DFT results

## C12H7BrN2O2S (space group P-1)
HSE06 results
theoretical band-gap energy: 3.3 eV